Simulation summary

crystal & system & theory & remark & areal density of Sc(film)–Ti(electrode) contacts [per nm²] & shortest Sc(film)–Ti(electrode) distance [Å] & avg. contact length, film Sc to electrode Ti [Å] \\
\hline
a shorted capacitor of wurtzite Ga0.67Sc0.33N (0001) between Ti(0001) electrodes & 8 cation planes thick, ordered alloy with zigzag chains of the rarer cation, hcp Ti strained to fit the film, single domain, at the interface that the polarization points toward & r2SCAN+rVV10 & not checked against measurements; an electrode reconstructed; an interface reacted; the film reconstructed here & 24.7 & 2.89 & 3.17 \\